At the HSE06 level, Fe on Si's site in Si2CN4 (space group Aea2) shows a r_min(Fe–N), charge state q = +1 of 1.79 Å, an off-centre displacement of the Fe atom at charge +1 of 0.09 Å, a r_min(Fe–N), charge state q = 0 of 1.84 Å, an off-centre displacement of the Fe atom at charge 0 of 0.11 Å, a r_min(Fe–N), charge state q = -1 of 1.88 Å and an off-centre displacement of the Fe atom at charge -1 of 0.16 Å.